First-principles data

Si, single vacancy, net magnetization 0 μB (q = +2), 1 μB (q = +1) by DFT-HSE06 (remark: may be wrong, to judge by measurements) -> (2+/1+) CTL above the VBM 0.08 eV, (2+/1+) CTL below the CBM 1.06 eV
amorphous SiO$_{2}$ surface with an OH density of 4.1 nm⁻², etch step (*O)3Si(OH) + SF4(g) → (*O)3SiF + SF3(OH)(g) (SF4 replacing OH), initial first coordination shell of one Si: four O neighbors at 1.59, 1.61, 1.64, 1.65 Å, in-plane cell area 1.45 nm² by transition-state theory on rev-vdW-DF2//r2SCAN+rVV10 (remark: r2SCAN+rVV10 missed its lab check on barriers; one patch of a glass that a learned potential made; one site of one small amorphous model; the surface is metastable, as it has a lower form) -> log10 of the rate per vacant site in s⁻¹ for barrier crossing from the gas phase, 1 Torr and 25 °C -11.2, log10 of the rate per vacant site in s⁻¹ for barrier crossing from the gas phase, 1 Torr and 250 °C -6.1, log10 of the rate per vacant site in s⁻¹ for barrier crossing from the gas phase, 1 Torr and 600 °C -3.2, log10 of the kinetic constant in s⁻¹ for the adsorbed molecule passing over the barrier at 25 °C -6.8, log10 of the kinetic constant in s⁻¹ for the adsorbed molecule passing over the barrier at 250 °C 1.2, log10 of the kinetic constant in s⁻¹ for the adsorbed molecule passing over the barrier at 600 °C 5.5
180° domain wall on (010) in ferroelectric orthorhombic Pca2_1 HfO$_{2}$ with Si substituted for Hf at the wall, with the tetragonal pattern kept and the polar layers in register, at -1% biaxial strain across the polar axis, charge 0, defect at (0, 0, 0) of the non-polar parent's cell, one defect per 53 Å² of wall, wall moving with oxygen staying in its cation tetrahedron by r2SCAN on r2SCAN+rVV10 geometries (remark: not checked against measurements) -> pristine-wall migration barrier for the same area of wall 0.235 eV
oxidation of the Si-Si bond in the silicon cluster model Si(SiH$_{3}$)F$_{2}$-SiH$_{3}$ by HOCl in aqueous solution, 3 additional explicit water molecules, 1 M etchant, stepwise oxidation by ωB97M-V/SMD//B3LYP-D4 (remark: this method missed its lab check) -> activation free energy at 25 °C (largest rise from the reactants or any earlier minimum) 63.3 kJ/mol, common logarithm of the transition-state theory (TST) rate per bond per second in 1 molar etchant at 25 °C 1.7, base-10 logarithm of the second-order rate constant per bond in L/(mol·s) from the Eyring equation at 25 °C and infinite dilution 1.7
monoclinic HfO2 (P21/c), N on O's site, threefold O site, charge -1, no free-carrier scattering, 1e20 defects/cm³, averaged over directions by r2SCAN + T-matrix and Boltzmann transport (remark: this method missed its lab check on dopants that give free carriers; the defect's scattering is probably a little low; the host's anharmonic force constants fit less well than usual) -> lattice thermal conductivity (T = 300 K, boundary mean free path Λ$_{b}$ = 20 nm) 5.28 W m-1 K-1, lattice thermal conductivity (T = 300 K, boundary mean free path Λ$_{b}$ = 100 nm) 8.23 W m-1 K-1, lattice thermal conductivity (T = 300 K, boundary mean free path Λ$_{b}$ = 1000 nm) 11.4 W m-1 K-1
gas-phase dissociation Si(iBu)F2 → Si(iBu)F + F by PBE0-D3(BJ)//ωB97X-D3(BJ) (remark: not checked against measurements) -> dissociation energy at 0 K 5.21 eV
the reaction CH3CCH* → CH3CC* + H* on Al-terminated γ-TiAl(110) by rev-vdW-DF2 (remark: this method missed its lab check) -> forward activation barrier from the adsorbed reactant 0.50 eV, transition-state energy referenced to the vapor-phase reactant -1.98 eV
SiI$_{2}$OC(CH$_{3}$)(CHC(CH$_{3}$)(O))(a) → acac(a) + SiI$_{2}$(a) on CoSi (100) with Co/Si termination, acac: acetylacetonate by RPBE//rev-vdW-DF2 (remark: not checked against measurements; an adsorbate has partly split) -> reaction energy for separately adsorbed reactants and products -0.15 eV
baddeleyite (ZrO$_{2}$), Mo interstitial by DD-RSH-CAM (remark: a lower state may be missing; less sure for a partly filled d or f shell; an unsure finite-size correction; this method missed its lab check) -> (6+/5+) CTL above the VBM 1.07 eV, (6+/5+) CTL below the CBM 5.22 eV
hexagonal NbN (P$\bar{6}$m2, no. 187), Co diffusion via vacancies, N-site substitutional–vacancy pair, vacancy also on the N site by optB86b-vdW on r2SCAN geometries (remark: not checked against measurements; a lower path may be missing; activation energies built on it missed their lab check) -> migration barrier within the (001) plane 2.93 eV, E$_{saddle}$,max (solute hops) − E$_{min}$ (solute–vacancy pair) 0.40 eV
gas-phase dissociative electron attachment e⁻ + SiF3(OPh) → SiF2(OPh) + F⁻ by ωB97M-V//ωB97X-D3(BJ) (remark: not checked against measurements) -> thermodynamic energy threshold E$_{thr}$ at 0 K 3.70 eV
Cs (P63/mmc), r2SCAN structure by r2SCAN+SOC -> average Fermi velocity 6.27 ×10⁵ m/s
a shorted capacitor of wurtzite Al0.67Sc0.33N (0001) between Al-ended CoAl(001) electrodes, 8 cation planes thick, ordered alloy with zigzag chains of the rarer cation, CsCl-type CoAl strained to fit the film, abrupt single-domain model, planes counted from the interface that the polarization points away from by r2SCAN+rVV10 (remark: not checked against measurements) -> avg. cation Bader charge, cation plane no. 7 2.23 e, avg. cation Bader charge, cation plane no. 8 2.00 e
sinoite (Si$_{2}$N$_{2}$O), vacancy–H defect pair (V$_\text{O}$–H$_\text{i}$), charge -2, spin 1/2, about C1 symmetry, nucleus: O with 2 Si at 1.62 to 1.64 Å, 3.73 Å from the atom with the most spin by DD-PBE0 on HSE06 geometries -> ¹⁷O hyperfine coupling (A$_{xx}$ + A$_{yy}$ + A$_{zz}$)/3 -7.25 MHz, ¹⁷O dipolar hyperfine coupling T (A∥ = a$_{iso}$ + 2T) -2.18 MHz, ¹⁷O quadrupolar coupling constant C$_{Q}$ -5.01 MHz, Voronoi atomic spin population ρ 0.026 electrons
oxygen vacancy in amorphous In–Ga–Zn–O (In:Ga:Zn = 1:3:2), averaged across sites by DD-PBE0 (remark: a learned potential made the glass; may be too deep; leaves out levels buried in the valence band, so may be too shallow) -> occupied Kohn–Sham defect level relative to the CBM, q = 0 -2.88 eV
the intermediate in the aqueous cleavage of the B-O bond of BF2-OSi(OH)3 (a cluster model of borosilicate glass) by OH⁻, 3 further explicit waters, etchant at 1 mol/L, associative path; at this point: adduct by B3LYP-D4/C-PCM -> B-O bond distance (bond to the leaving group) 1.440 angstrom
polar orthorhombic (Pca21) ZrO$_{2}$ with Mg on 3.12% of the cation sites and Mo on 3.12% of the cation sites, fully relaxed, one Zr$_{30}$MgMoO$_{64}$ special quasirandom structure (SQS), single-domain, x_1 along the long axis and x_3 along P, with P referenced to fluorite by DFT (LDA) (remark: not checked against measurements) -> elastic constant C$_{11}$ 379 GPa, elastic constant C$_{22}$ 379 GPa, elastic constant C$_{33}$ 363 GPa, elastic constant C$_{23}$ 127 GPa, elastic constant C$_{13}$ 118 GPa, elastic constant C$_{12}$ 154 GPa
amorphous Al2O3 with 7.2 OH per nm², reaction O-H* + HfCl4 → O-HfCl3* + HCl at a full inhibitor layer of acetic acid (bound by AcOH + OH* → C2H3O2* + H2O; 5.4 per nm²), less one molecule per cell,, 1.11 nm² cell by ωB97M-V//r2SCAN+rVV10 (remark: not checked against measurements; one patch of a glass that a learned potential made; the reference layer relaxed to a lower form; the slab has a lower form) -> transition-state energy referenced to the reactants at infinite separation 0.04 eV, barrier height measured from the adsorbed state 1.95 eV, ΔE$_{TS}$, inhibited minus uninhibited surface, each at its best site 1.96 eV, ΔE$_{rxn}$ (separated reactants → separated products) -0.54 eV
bare W(110), reaction HfCl4 → HfCl3* + Cl* (dissociative adsorption), 1.13 nm² cell by transition-state theory on RPBE//r2SCAN+rVV10 (remark: r2SCAN+rVV10 missed its lab check on barriers; a lower path may exist) -> log10[k(100 °C)/s⁻¹], starting from the adsorbed state 7.2, log10[k(200 °C)/s⁻¹], starting from the adsorbed state 8.3, log10[k(300 °C)/s⁻¹], starting from the adsorbed state 9.0, log10[k(400 °C)/s⁻¹], starting from the adsorbed state 9.5
one hydrogen atom introduced into the amorphous Pd$_{80}$Si$_{20}$ structure, saddle point that sets the percolation threshold energy in one cell, nearby Pd at 1.70, 1.70 and 1.70 Å, not ZPE-corrected by RPBE on rescaled r2SCAN geometries (remark: the same calculation in r2SCAN missed its lab check on diffusion barriers; for H in metallic glasses such barriers are mostly above the measured ones; a learned potential made the glass) -> permeability activation energy E$_{Φ}$ per atom referenced to H$_{2}$(g) 0.31 eV, activation barrier for diffusion 0.26 eV
TiCl$_{4}$ adsorbed on the clean Ni(100) surface, non-dissociative adsorption, θ = 1.04 nm⁻² by vdW-DF2 (remark: the same calculation in r2SCAN+rVV10 missed its lab check) -> adsorption energy, negative when adsorption is favourable -1.60 eV
gas-phase dissociation SiMeBr2⁺ → SiMeBr + Br⁺ by ωB97M-V//ωB97X-D3(BJ) (remark: not checked against measurements) -> energy change on dissociation at 0 K 7.14 eV
clean ruthenium (0001) surface, reaction [C6H17N2Si]* + Hf(MeCp)2Me(OMe) → Me* + [C6H17N2Si]Hf(MeCp)2(OMe)* (Hf(MeCp)2Me(OMe) = methoxo(methyl)bis(methylcyclopentadienyl)hafnium) at a full inhibitor layer of bis(dimethylamino)dimethylsilane (bound by SiMe2(NMe2)2 → SiC6H17N2* + ½ H2; 1.9 per nm²), 1.57 nm² slab cell, gas phase at 10 Pa by transition-state theory on rev-vdW-DF2//r2SCAN+rVV10 (remark: not checked against measurements; an unconfirmed saddle; the product can fall back, so it assumes a further step that takes 1 s; with estimated vibrations) -> log10 of the net turnover frequency in s⁻¹ at 150 °C, neglecting competing reactions -22.4, log10 of the net turnover frequency in s⁻¹ at 250 °C, neglecting competing reactions -21.5, log10 of the net turnover frequency in s⁻¹ at 350 °C, neglecting competing reactions -20.9
adsorbate-free Rh(111), O atom (bonded to H and C, and to Rh of the surface; donating an H bond to O) of intact adsorbed hexafluoroacetylacetone (enol), coverage 1.01 × 10¹⁴ cm⁻² by PBEsol ΔSCF on r2SCAN+rVV10 geometries (remark: its lab check passed, but had no case like this) -> O 1s binding energy (referenced to the Fermi level, calibrated to one measured line) 532.33 eV